DFT results

1. decomposition of surface-bound CHCCHCCH to surface-bound CHCCH and CHC on aluminum-terminated RuAl(100): RPBE//rev-vdW-DF2 (remark: not checked against measurements) reaction energy relative to isolated adsorbed species, without coadsorbate interactions 0.74 eV